First-principles data

Measurements on NaSH (R-3m) find a density of 1.79 g/cm³ (given as specific gravity). According to vdW-DF-cx, sodium hydrosulfide in P4/nmm has a density ρ of 1.55 g/cc and a formation energy ΔE<sub>cp</sub> relative to the most competing phases of 44 meV atom⁻¹.